DFT results

At the HSE06 ΔSCF on r²SCAN geometries level, an O atom (neighbours Ga at 1.95 Å (which has 5 O), Ga at 1.99 Å (5 O), In at 2.15 Å (5 O), In at 2.49 Å (5 O); 2.69 Å from the defect) at an O vacancy holding one H (charge +1; as H on metal; the missing O was bonded to 3 In and 1 Ga; nearest metals Ga at 1.9 Å, In at 2.1 Å, In at 2.3 Å, In at 2.7 Å and In at 3.6 Å) in a-InGaO (In:Ga = 1:2) (remark: not checked against measurements; a learned potential made the glass; without the cell's charged background, about 0.2 eV higher per unit of positive charge) shows an E$_{B}$(O 1s) − ⟨E$_{B}$(O 1s, defect-free film)⟩ of 0.28 eV.
According to HSE06 ΔSCF on r²SCAN+rVV10 geometries, a surface Hf atom (bonded to 6 O, and to F of the adsorbate; 2.0 Å below the adsorbate-free surface's top heavy atom; one of 2 alike) beside intact adsorbed MoF6 on hydroxylated m-HfO$_{2}$($\bar{1}$11) with 2.3 terminal OH, 2.3 bridging OH and 2.3 H$_{2}$O per nm² (coverage 0.76 per nm²) (remark: its lab check passed, but had no case like this; a bond of the surface opens; less sure for a transition metal in a compound) has a ΔE$_{B}$(Hf 4f7/2) relative to the substrate line of 0.30 eV.